The (100) surface of (NH4)2PaF7 (P21/c) (ending in half a plane of H2F2 over H) was studied in r2SCAN+rVV10, where its vertical relaxation of surface hydrogen (negative towards the centre of the slab) equals 0.36 Å and its vertical relaxation of surface fluorine (negative towards the centre of the slab) equals 0.01 Å.

the monoclinic Ag$_2$CdSiSe$_2$S$_2$ (001) surface (#5) (a half layer of Cd termination above Se) was studied in r²SCAN, where its vertical relaxation of surface cadmium (negative towards the centre of the slab) equals -1.35 Å.

Within r²SCAN, the (100) facet of monoclinic Rb$_2$U$_2$O$_7$ (rubidium uranium oxide) (#14) (Rb termination above O) is found to have a vertical relaxation of surface rubidium (negative towards the centre of the slab) of -0.46 Å.

Within r²SCAN, the rhombohedral Ag$_6$SiF$_{12}$ (11$\bar{2}$0) surface (#148) (AgF termination above Ag) is found to have a vertical relaxation of surface fluorine (negative towards the centre of the slab) of -0.54 Å and a vertical relaxation of surface silver (negative towards the centre of the slab) of -1.10 Å.

Within r²SCAN, the (001) facet of tetragonal BaFe$_2$As$_2$ (barium iron arsenide) (#139) (a half layer of Ba termination above As) is found to have a vertical relaxation of surface barium (negative towards the centre of the slab) of -0.47 Å.

The (010) facet of chalcocyanite (CuSO$_4$) (a half layer of O termination above a half layer of SO$_2$, a half layer of O and Cu) was studied in r²SCAN, where its vertical relaxation of surface oxygen (negative towards the centre of the slab) equals 0.05 Å.

Within r²SCAN, the (100) facet of tetragonal ScTiN$_2$ (scandium titanium nitride) (#123) (a half layer of ScN termination above TiN) is found to have a vertical relaxation of surface scandium (negative towards the centre of the slab) of -0.13 Å and a vertical relaxation of surface nitrogen (negative towards the centre of the slab) of -0.22 Å.

Within r2SCAN+rVV10, the (001) facet of tetragonal CuInGa$_4$Se$_8$ (copper indium gallium selenide) (#111) (a half layer of Cu termination above 2 Se) is found to have a vertical relaxation of surface copper (negative towards the centre of the slab) of -1.10 Å.

The (0001) facet of rhombohedral PdPt$_3$Se$_8$ (palladium platinum selenide) (#166) (4 Se termination above PdPt$_3$) was studied in r2SCAN+rVV10, where its vertical relaxation of surface selenium (negative towards the centre of the slab) equals 0.01 Å.

Within r²SCAN, the (101) surface of Al2MoO6 (P42/mnm) (ending in O over Al, O, O and Mo) is found to have a vertical relaxation of surface oxygen (negative towards the centre of the slab) of 0.02 Å.

the monoclinic Na$_2$Pr$_4$O$_2$Cl$_9$ (100) surface (#11) (4 Cl termination above 2 Na) was studied in r²SCAN, where its vertical relaxation of surface chlorine (negative towards the centre of the slab) equals 0.02 Å.

Within r²SCAN, the (20$\bar{1}$) facet of monoclinic V$_3$Se$_4$ (vanadium selenide) (#12) (Se termination above VSe) is found to have a vertical relaxation of surface selenium (negative towards the centre of the slab) of 0.04 Å.

the 1T-CoTe$_2$ (01$\bar{1}$3) surface (Te termination above Co) was studied in r2SCAN+rVV10, where its vertical relaxation of surface tellurium (negative towards the centre of the slab) equals 0.02 Å.

Within r²SCAN, the cubic ordered Ba$_{0.25}$Sr$_{0.5}$Ca$_{0.25}$ (100) surface (#225) (a half layer of Sr termination above BaCa) is found to have a vertical relaxation of surface strontium (negative towards the centre of the slab) of -0.05 Å.

The (0001) surface of La11Mn3C18 (R-3) (ending in La over La9Mn3C18) was studied in r²SCAN, where its vertical relaxation of surface lanthanum (negative towards the centre of the slab) equals 0.32 Å.

the triclinic C$_{10}$H$_{20}$CaN$_2$O$_8$S$_2$ (100) surface (#2) (O termination above H (out of OH), a half layer of H, S, C, H, O (out of OH), 2 H, O, C and H) was studied in r2SCAN+rVV10, where its vertical relaxation of surface oxygen (negative towards the centre of the slab) equals -0.09 Å.

the ZrNiAl-type YPdAl (10$\bar{1}$0) surface (Y termination above Pd) was studied in r²SCAN, where its vertical relaxation of surface yttrium (negative towards the centre of the slab) equals -0.18 Å.

Within r²SCAN, the perovskite BiRhO$_3$ (011) surface (a half layer of Rh termination above O and Bi) is found to have a vertical relaxation of surface rhodium (negative towards the centre of the slab) of -0.68 Å.

Within r²SCAN, the (10-2) surface of SrP7 (P21/c) (ending in Sr over P) is found to have a vertical relaxation of surface strontium (negative towards the centre of the slab) of -0.25 Å.

Within r²SCAN, the (112) surface of Sr2CuOsO6 (I4/m) (ending in half a plane of O over O) is found to have a vertical relaxation of surface oxygen (negative towards the centre of the slab) of -0.17 Å.

The (101) facet of tetragonal SrPd$_2$P$_2$ (strontium palladium phosphide) (#139) (P termination above Pd) was studied in r²SCAN, where its vertical relaxation of surface phosphorus (negative towards the centre of the slab) equals -0.10 Å.

the orthorhombic C$_2$H$_2$AgClN$_2$S$_2$ (001) surface (#19) (S termination above Ag) was studied in r2SCAN+rVV10, where its vertical relaxation of surface sulfur (negative towards the centre of the slab) equals 0.11 Å.

Within r2SCAN+rVV10, the orthorhombic ordered InSe$_{0.75}$S$_{0.25}$ (010) surface (#31) (2 In termination above 2 Se) is found to have a vertical relaxation of surface indium (negative towards the centre of the slab) of 0.01 Å.

Within r²SCAN, the (010) facet of triclinic CuRuF$_6$ (copper ruthenium fluoride) (#2) (F termination above 2 F) is found to have a vertical relaxation of surface fluorine (negative towards the centre of the slab) of 0.02 Å.

The (100) facet of tetragonal Tm$_2$Cu$_2$In intermetallic (#127) (Tm termination above Cu) was studied in r²SCAN, where its vertical relaxation of surface thulium (negative towards the centre of the slab) equals -0.15 Å.

Within r²SCAN, the (100) facet of tetragonal CaAu$_5$Zn intermetallic (#119) (2 Au termination above CaAuZn) is found to have a vertical relaxation of surface gold (negative towards the centre of the slab) of -0.18 Å.

Within r²SCAN, the (110) facet of orthorhombic Y$_3$Cu$_2$ intermetallic (#65) (Y termination above Cu) is found to have a vertical relaxation of surface yttrium (negative towards the centre of the slab) of -0.15 Å.

The (0001) facet of hexagonal BaAu$_2$ intermetallic (#191) (a half layer of Au termination above Ba) was studied in r²SCAN, where its vertical relaxation of surface gold (negative towards the centre of the slab) equals -0.34 Å.

Within r2SCAN+rVV10, the (10$\bar{1}$1) facet of rhombohedral In$_3$Te$_4$ (indium telluride) (#166) (a half layer of In termination above Te, Te, In and In) is found to have a vertical relaxation of surface indium (negative towards the centre of the slab) of 0.14 Å.

The (111) facet of cubic Ti$_6$PdSb (titanium palladium antimonide) (#200) (a half layer of Sb termination above 3 Ti) was studied in r²SCAN, where its vertical relaxation of surface antimony (negative towards the centre of the slab) equals 0.05 Å.

The (010) facet of orthorhombic SnO (tin oxide) (#31) (Sn termination above O) was studied in r2SCAN+rVV10, where its vertical relaxation of surface tin (negative towards the centre of the slab) equals 0.02 Å.

Within r²SCAN, the (110) surface of B2 MgAu (Pm-3m) (ending in MgAu over MgAu) is found to have a vertical relaxation of surface magnesium (negative towards the centre of the slab) of 0.01 Å and a vertical relaxation of surface gold (negative towards the centre of the slab) of -0.11 Å.